Calculated properties

Formula  Symmetry  Case  Method  Specific surface energy [J m⁻²]
Bi2FeO6 (01-11) surface  P321  -  r2SCAN meta-GGA  0.56
Zr2Ga3 (120) surface  Fdd2  -  r2SCAN+rVV10  1.88
Li2BaSiSe4 (100) surface  I-42m  -  r2SCAN meta-GGA  0.43
dinickel silicide (111) surface  I4/mmm  non-spin-polarized  r2SCAN meta-GGA  1.63